{"compound": "KNbO3", "space_group": "P4mm", "method": "r2SCAN shifted to the HSE06 gap", "long-wavelength refractive index": 2.17, "high-frequency dielectric constant": 4.71, "index of refraction n for 589 nm light": 2.25, "Δn(λ → ∞)": 0.092, "birefringence Δn at 589 nm": 0.125, "V-number": 19, "measured": "KNbO3 (Amm2): refractive index = 2.33 (at 633 nm), electronic permittivity = 4.69; KNbO3 (orthorhombic, Amm2): size of the birefringence = 0.1323 (single crystal, at 1064 nm)"}
{"compound": "monoclinic C₁₆H₁₆O₅", "space_group": "P2₁", "method": "r2SCAN+rVV10 shifted to the HSE06 gap", "long-wavelength refractive index": 1.76, "high-frequency dielectric constant": 3.09, "index of refraction n for 589 nm light": 1.81, "Δn(λ → ∞)": 0.203, "birefringence Δn at 589 nm": 0.253, "V-number": 18}